First-principles data

compound	system	theory	remark	log k (base 10, k in s⁻¹) for the surface reaction from the adsorbed state at 250 °C
a-SiO₂ (4.1 OH/nm²)	reaction O-H* + RuO4 → O-RuO3(OH)* at a full inhibitor layer of pivalic acid (bound by tBuCOOH + OH* → C5H9O2* + H2O; 2.8 per nm²), surface cell area 1.45 nm², p = 10 Pa	transition-state theory on rev-vdW-DF2//r2SCAN+rVV10	not checked against measurements; one patch of a glass that a learned potential made; the slab has a lower form; with estimated vibrations	-1.6